First-principles data

1. bare Ru(0001), (1,3-cyclohexadiene)(p-cymene)ruthenium adsorbed on a full inhibitor layer of bis(dimethylamino)dimethylsilane (bound by SiMe2(NMe2)2 → SiC6H17N2* + ½ H2; 1.9 per nm²), less one molecule per cell,, 1.57 nm² cell: optB88-vdW//r2SCAN+rVV10 (remark: not checked against measurements; it binds more strongly between the inhibitors) non-dissociative adsorption energy (negative if bound) -1.59 eV